First-principles data

In experiments on BaAl2O4 (P63), the band gap is 5.8 eV (approximate). BaAl2O4 (P212121) was studied in HSE, where its calculated band gap equals 5.7 eV.
Within r²SCAN, Sc2MgAl9 (P4/mmm) is found to have a field gradient Vzz (Sc) of -0.09 ×10²¹ V/m², a field gradient's asymmetry (Sc) of 0.00, a quadrupole coupling size (Sc) of 0.460 MHz, a highest NQR line (Sc) of 0.099 MHz, a field gradient Vzz (Mg) of 0.44 ×10²¹ V/m² and a field gradient's asymmetry (Mg) of 0.00.
Within r²SCAN, MoPt9Zn2 (P4/mmm) is found to have a mean Bader basin volume (Mo) of 12.0 Å³, a mean Bader basin volume (Pt) of 16.4 Å³ and a mean Bader basin volume (Zn) of 9.9 Å³.
Within r2SCAN+rVV10, Sn3Se2S2 (C2/m) is found to have a bulk modulus of 23 GPa.
CmMnSbO (P4/nmm) was studied in r²SCAN, where its electron density of states mass equals 2.7 m_e, its effective density of conduction states at 300 K equals 1.1e+20 per cm³, its distance to the next conduction band of its spin equals 0.05 eV, its hole mass equals 0.47 m_e, its hole density of states mass equals 2.1 m_e and its effective density of valence states at 300 K equals 7.7e+19 per cm³.
V3CoRu2 (Cmmm) was studied in r²SCAN, where its net moment equals 0.0 μB/atom.
Cu2Mn2O7 (C2/c) was studied in r2SCAN+U, where its energy above hull equals 233 meV/atom and its density equals 4.29 g/cm³.
Within r²SCAN, Pb2ZrTiO6 (R3m) is found to have a mean Bader basin volume (Pb) of 20.3 Å³, a mean Bader basin volume (Zr) of 10.0 Å³, a mean Bader basin volume (Ti) of 7.0 Å³ and a mean Bader basin volume (O) of 13.0 Å³.
NbVMnNi9 (R3m) was studied in r²SCAN, where its quadrupole coupling size (V) equals 2.30 MHz, its highest NQR line (V) equals 0.494 MHz, its field gradient Vzz (Mn) equals 0.12 ×10²¹ V/m², its field gradient's asymmetry (Mn) equals 0.00, its quadrupole coupling size (Mn) equals 0.954 MHz and its highest NQR line (Mn) equals 0.286 MHz.
RbRa2Fe2F9 (P1) was studied in r2SCAN+U, where its mean Bader charge (Rb) equals 0.90 e, its mean Bader charge (Ra) equals 1.76 e, its mean Bader charge (Fe) equals 1.57 e and its mean Bader charge (F) equals -0.84 e.
Within r²SCAN, Mg5Sb4 (Cmce) is found to have a states at the Fermi level of 0.21 per eV per atom.
Ce2Co12P7 (P-6) was studied in r²SCAN, where its volume equals 12 Å³/atom.